Compound; Case; Method; Remark; Mean energy of the fourth-lowest minority-spin V d level in the conduction band (above the valence band edge) [eV]; Bottom of the fourth-lowest minority-spin V d level in the conduction band (above the valence band edge) [eV]; Top of the fourth-lowest minority-spin V d level in the conduction band (above the valence band edge) [eV]; Filling of the fourth-lowest minority-spin V d level in the conduction band [%]; Share on V of the fourth-lowest minority-spin V d level in the conduction band [%]
heavily V-doped Si₃Ge (P-4m2) with 6.25% substitution on the Ge sublattice (7.5×10²⁰ cm⁻³); neutral dopants arranged periodically in an ordered alloy, fixed undoped r2SCAN cell, without spin-orbit interaction; HSE06 on r2SCAN geometries; not checked against measurements; 3.02; 2.96; 3.09; 0.0; 31